First-principles data

PET-MAD-S 1.6 (machine-learned potential) predicts that Cs3 F1 H2 [I4/mmm, tetragonal] has a bulk modulus of 12 GPa.